Simulation summary

HSE06 on r2SCAN geometries run on underdense amorphous InGaZnO4 of density 5.53 g/cm³, Ga atom (bonded to 4 O; 3.05 Å from the defect) at an O vacancy (charge +2; the missing O was bonded to 3 Ga and 1 Zn; nearest metals Ga at 2.1 Å, Zn at 2.3 Å, Ga at 2.4 Å, Ga at 2.4 Å and Ga at 3.1 Å) (remark: such values missed their lab check; a learned potential made the glass) finished: C_Q (e²qQ/h) of ⁷¹Ga = 15.6 MHz